compound	space group	system	method	result
ordered Ba0.75Ca0.25S	Cmmm, No. 65	-	r²SCAN	lowest optical phonon frequency at Γ (imaginary shown as negative) 64.68 cm⁻¹; mean κ_lat (T = 300 K) 3.245 W m⁻¹ K⁻¹; mean κ_lat of the monoisotopic crystal at T = 300 K 3.256 W m⁻¹ K⁻¹
ScLuAsTe	R3m, No. 160	-	OFR2	atomic volume 23.5 Å3/atom
Ga2ZnPt3	P4/mmm, No. 123	-	HSE06	lowest optical phonon frequency at Γ (imaginary shown as negative) 29.22 cm⁻¹
Ta2La4Na2S11O	P1, No. 1	P = 6 GPa	r²SCAN	lattice constant a 6.233 angstrom; b-axis lattice constant 7.098 angstrom; lattice parameter c 9.388 angstrom; density 5.326 g/cc; avg. NN distance r_NN 2.437 angstrom; shortest center-to-vertex distance in the La coordination polyhedron 2.487 angstrom